Calculated properties

carbon interstitial in an asymmetric Σ27 CSL boundary of fcc copper, misorientation angle 35.4°, boundary planes (1 -4 1)/(-11 -4 5), site ranked 3 of 65 by stability with a machine-learned interatomic potential (1 = most stable), 1.23 solute atoms/nm² / PBEsol (remark: not checked against measurements) / impurity segregation energy from the most stable site in the copper bulk (negative if the impurity is bound): -0.88 eV